DFT results

Task: estimate the HSE06 result for Zn on Y's site in cubic Y2O3 in Ia-3 (charge -2, spin 1/2, on the Y site with 6 O at a mean 2.28 Å, about C1 symmetry, nucleus: Y with 6 O at 2.25 to 2.36 Å, 3.15 Å from the atom with the most spin) (remark: this charge is never the stable one; the isotropic part lacks core polarization).
Answer: isotropic part of the ⁸⁹Y hyperfine tensor -18.4 MHz and anisotropic ⁸⁹Y hyperfine parameter b (A∥ = a + 2b) -2.30 MHz